{"formula": "orthorhombic ordered ZnS0.25Se0.25Te0.5", "sg": "Amm2, #38", "xc": "SevenNet-l3i5 (machine-learned potential)", "Debye temperature from elastic wave velocities [K]": 227.3}
{"formula": "tetragonal ordered NiZr0.625Ti0.375", "sg": "I4/mmm, #139", "xc": "SevenNet-l3i5 (machine-learned potential)", "Debye temperature from elastic wave velocities [K]": 222.0}
{"formula": "triclinic CrW5Os2S8", "sg": "P1, #1", "xc": "MACE-MPA-0 (machine-learned potential)", "Debye temperature from elastic wave velocities [K]": 284.0}
{"formula": "monoclinic ordered Pb2CdS1.5Se1.5", "sg": "C2/m, #12", "xc": "DFT-PBEsol", "Debye temperature from elastic wave velocities [K]": 209.9}
{"formula": "monoclinic Nb3CoBi", "sg": "P2_1/m, #11", "xc": "DFT-PBEsol", "Debye temperature from elastic wave velocities [K]": 301.4}
{"formula": "HfFePtAl", "sg": "F-43m", "xc": "DFT-PBEsol", "Debye temperature from elastic wave velocities [K]": 304.1}
{"formula": "trigonal BaSrZn6In", "sg": "P3m1, #156", "xc": "SevenNet-l3i5 (machine-learned potential)", "Debye temperature from elastic wave velocities [K]": 144.2}
{"formula": "rhombohedral Rb3Na2AuSb2", "sg": "R-3m, #166", "xc": "DFT-PBEsol", "Debye temperature from elastic wave velocities [K]": 157.6}
{"formula": "Na3LiH4Se4", "sg": "P2", "xc": "DFT-PBEsol", "Debye temperature from elastic wave velocities [K]": 139.0}
{"formula": "monoclinic Ir7NiSn4", "sg": "C2/m, #12", "xc": "SevenNet-l3i5 (machine-learned potential)", "Debye temperature from elastic wave velocities [K]": 234.9}
{"formula": "monoclinic ZnCdV2O7", "sg": "C2, #5", "xc": "PET-OMAD-S (machine-learned potential)", "Debye temperature from elastic wave velocities [K]": 326.4}
{"formula": "monoclinic CoSbP", "sg": "P2_1/c, #14", "xc": "PET-OMat-S+D3(BJ) (machine-learned potential)", "Debye temperature from elastic wave velocities [K]": 439.0}